monoclinic hafnium oxide (No. 14), complex formed by tin replacing hafnium and carbon replacing oxygen, O site in a shell of 3 Hf, mean radius 2.08 Å, charge states +2 and +1 with net moments of 0 μB and 1 μB respectively, the +1 state being metastable / r2SCAN meta-GGA (remark: it has rearranged away from the named sites; one charge is never the lowest (negative U); the host also self-traps holes; such energies were too low in their lab check) / vertical transition energy for radiative hole capture, initial charge state +1: 2.74 eV